formula, space group, case, method, remark, result, measured
NbZrCN, "P4/mmm, tetragonal", "(110) facet, 4.5 Å thick film", DFT (LDA), doubtful: it includes the strain energy of another functional's geometry, E_surf 1.85 J/m², -
YFeCoB2, "I-4m2, tetragonal", -, DFT-PBEsol, -, volume 11.7 Å³ per atom, -
PbF2, "P41212, tetragonal", "(001) facet, 10.0 Å thick film", DFT-r2SCAN, -, ionization potential 6.64 eV, -
alpha-cristobalite SiO2, P41212, "neutral O vacancy, 24-atom cell, Si-rich", LAK, doubtful: it includes the strain energy of another functional's geometry, formation energy 0.95 eV, -
Ba2InBi, "Amm2, orthorhombic", -, PET-OMAD-S (machine-learned potential), -, lowest optical phonon frequency at Γ (imaginary shown as negative) 49.64 cm-1, -
beta-LiPb, "Pm-3m, cubic", -, r²SCAN+D3(BJ), doubtful: it includes the strain energy of another functional's geometry, formation energy per atom -0.35 eV per atom, "formation enthalpy = -61.2 kJ/mol (β-brass type, 298 K)"
Cd2TeSe, "P-4m2, tetragonal", -, PBE+D3(BJ), -, volume 32.0 Å³ per atom, -
Li3AlGa2O6, "C2/m, monoclinic", -, DFT-PBEsol, -, hole effective mass (harmonic mean over directions) 1.603 m_0; VRH shear modulus G 88.32 GPa; aggregate Young's modulus Y (VRH) 218.4 GPa; frequency of the highest optical mode at Γ in the computed cell 603.0 cm-1; LiGaO2–LiAlO2 mixing energy (R-3m endmembers as reference) 7.131 meV/atom; Hill-averaged Poisson ratio 0.237, -
LiGeTaO5, "C2/c, monoclinic", "Na-on-Li substitution (Na_Li), 1/4 substitution", DFT-PBEsol, -, computed maximum gap around the Fermi energy 3.794 eV; computed gap between the highest occupied and lowest unoccupied levels 3.794 eV, -
ZnSnAsSb, "R3m, rhombohedral", -, DFT-PBEsol, -, cell parameter a 4.258 Å; unit-cell parameter c 21.19 Å; density 5.702 g/cm3; mean nearest-neighbor separation 2.582 Å; shortest interatomic distance 2.481 Å, -
In3GaAlP5, Imm2, "(010) surface, 6.0 Å film", DFT-PBEsol, -, CBM depth below vacuum 4.95 eV, -
V2MoWO8, "P1, triclinic", -, DFT-PBE, -, density 6.870 g/cm3; mean nearest-neighbor separation 1.993 Å; cell parameter a 4.945 Å; unit cell dimension b 4.955 Å; unit-cell parameter c 5.128 Å; W–neighbour distance averaged over the 7 closest atoms 2.027 Å, -